Simulation summary

an Al vacancy near the interface of pseudomorphic Al0.25Ga0.75N on GaN(0001), 3.5 Å into the Al0.25Ga0.75N from interface 2, the N face, (000-1), of GaN against Al0.25Ga0.75N, at a site bonded to 4 N by TASK (remark: one site in one model; one charge is only metastable; a broken-symmetry spin state; the same calculation in HSE06 missed its lab check) → energy of the +1/0 transition level relative to the valence-band edge of GaN -0.01 eV